| formula | case | theory | remark | O 1s binding energy shift without final-state effects, relative to the O average in the defect-free film [eV] | O 1s BE shift (initial state only, same atom, defective minus pristine) [eV] |
|---|---|---|---|---|---|
| amorphous In-Ga-Zn oxide (In:Ga:Zn = 1:3:6) | O atom (bonded to 4 Zn; 3.17 Å from the defect) at interstitial H (charge -1; as a hydroxyl; nearest metals Zn at 2.2 Å, Zn at 2.4 Å, Ga at 2.4 Å, Zn at 2.7 Å and Zn at 2.8 Å) | r2SCAN | not checked against measurements; a learned potential made the glass; metals trap two of the electrons, and in HSE06 such forms are almost never as stable as charge +1; includes a lasting rearrangement of the glass; without the cell's charged background, about 0.2 eV higher per unit of positive charge; with the core hole its sign may differ | -0.06 | -0.12 |